| Crystal | Space group | Functional | Remark | Energy of mixing from CsLaPbF6 and CsLaSnF6 in the P321 structure [meV/atom] |
|---|---|---|---|---|
| Cs$_{2}$La$_{2}$SnPbF$_{12}$ | P3, No. 143 | vdW-DF-cx | doubtful: it includes the strain energy of another functional's geometry | 3.445 |